Calculated properties

AgGaTe2 (#122) by r2SCAN+rVV10, harmonic → lowest r2SCAN vibrational frequency among modes that double the unit cell (negative for an imaginary mode) 26 1/cm, highest optical phonon frequency at the Gamma point calculated with r2SCAN without LO/TO splitting 205 1/cm, softest optical mode frequency at the Γ point (r2SCAN, negative for an unstable mode) 28 1/cm, mean vibrational frequency from the r²SCAN functional 117 1/cm, zero-point energy E_ZP from r2SCAN phonons 21.7 meV/atom, ω_upper/ω_lower of the lowest phonon gap (r2SCAN, 1 if none) 1.31
MgZn2Te3 (#9) by r2SCAN+rVV10, harmonic → lowest r2SCAN vibrational frequency among modes that double the unit cell (negative for an imaginary mode) 33 1/cm, highest optical phonon frequency at the Gamma point calculated with r2SCAN without LO/TO splitting 267 1/cm, softest optical mode frequency at the Γ point (r2SCAN, negative for an unstable mode) 41 1/cm, mean vibrational frequency from the r²SCAN functional 139 1/cm, zero-point energy E_ZP from r2SCAN phonons 25.8 meV/atom, ω_upper/ω_lower of the lowest phonon gap (r2SCAN, 1 if none) 1.2
MgZnS2 (Pmn21) by r2SCAN+rVV10, harmonic → lowest r2SCAN vibrational frequency among modes that double the unit cell (negative for an imaginary mode) 40 1/cm, highest optical phonon frequency at the Gamma point calculated with r2SCAN without LO/TO splitting 370 1/cm, softest optical mode frequency at the Γ point (r2SCAN, negative for an unstable mode) 80 1/cm, mean vibrational frequency from the r²SCAN functional 233 1/cm, zero-point energy E_ZP from r2SCAN phonons 43.4 meV/atom, ω_upper/ω_lower of the lowest phonon gap (r2SCAN, 1 if none) 1.04
K2TeSe3 (#14) by r2SCAN+rVV10, harmonic → lowest r2SCAN vibrational frequency among modes that double the unit cell (negative for an imaginary mode) 10 1/cm, highest optical phonon frequency at the Gamma point calculated with r2SCAN without LO/TO splitting 237 1/cm, softest optical mode frequency at the Γ point (r2SCAN, negative for an unstable mode) 16 1/cm, mean vibrational frequency from the r²SCAN functional 114 1/cm, zero-point energy E_ZP from r2SCAN phonons 21.2 meV/atom, ω_upper/ω_lower of the lowest phonon gap (r2SCAN, 1 if none) 1.37
Th2AsI2 (#166) by r2SCAN+rVV10, harmonic → lowest r2SCAN vibrational frequency among modes that double the unit cell (negative for an imaginary mode) 12 1/cm, highest optical phonon frequency at the Gamma point calculated with r2SCAN without LO/TO splitting 226 1/cm, softest optical mode frequency at the Γ point (r2SCAN, negative for an unstable mode) 60 1/cm, mean vibrational frequency from the r²SCAN functional 109 1/cm, zero-point energy E_ZP from r2SCAN phonons 20.2 meV/atom, ω_upper/ω_lower of the lowest phonon gap (r2SCAN, 1 if none) 1.31
Tb5GeTe4 (#87) by r2SCAN+rVV10, harmonic → lowest r2SCAN vibrational frequency among modes that double the unit cell (negative for an imaginary mode) 35 1/cm, highest optical phonon frequency at the Gamma point calculated with r2SCAN without LO/TO splitting 201 1/cm, softest optical mode frequency at the Γ point (r2SCAN, negative for an unstable mode) 51 1/cm, mean vibrational frequency from the r²SCAN functional 110 1/cm, zero-point energy E_ZP from r2SCAN phonons 20.4 meV/atom, ω_upper/ω_lower of the lowest phonon gap (r2SCAN, 1 if none) 1.13
Al4Sb3As (#215) by r2SCAN+rVV10, harmonic → lowest r2SCAN vibrational frequency among modes that double the unit cell (negative for an imaginary mode) 54 1/cm, highest optical phonon frequency at the Gamma point calculated with r2SCAN without LO/TO splitting 360 1/cm, softest optical mode frequency at the Γ point (r2SCAN, negative for an unstable mode) 73 1/cm, mean vibrational frequency from the r²SCAN functional 208 1/cm, zero-point energy E_ZP from r2SCAN phonons 38.7 meV/atom, ω_upper/ω_lower of the lowest phonon gap (r2SCAN, 1 if none) 1.72
Ba3Zn2As4 (C2/m) by r2SCAN+rVV10, harmonic → lowest r2SCAN vibrational frequency among modes that double the unit cell (negative for an imaginary mode) 39 1/cm, highest optical phonon frequency at the Gamma point calculated with r2SCAN without LO/TO splitting 244 1/cm, softest optical mode frequency at the Γ point (r2SCAN, negative for an unstable mode) 60 1/cm, mean vibrational frequency from the r²SCAN functional 118 1/cm, zero-point energy E_ZP from r2SCAN phonons 22.0 meV/atom, ω_upper/ω_lower of the lowest phonon gap (r2SCAN, 1 if none) 1.23
Hg3CdTe4 (#215) by r2SCAN+rVV10, harmonic → lowest r2SCAN vibrational frequency among modes that double the unit cell (negative for an imaginary mode) 16 1/cm, highest optical phonon frequency at the Gamma point calculated with r2SCAN without LO/TO splitting 146 1/cm, softest optical mode frequency at the Γ point (r2SCAN, negative for an unstable mode) 10 1/cm, mean vibrational frequency from the r²SCAN functional 88 1/cm, zero-point energy E_ZP from r2SCAN phonons 16.3 meV/atom, ω_upper/ω_lower of the lowest phonon gap (r2SCAN, 1 if none) 1.2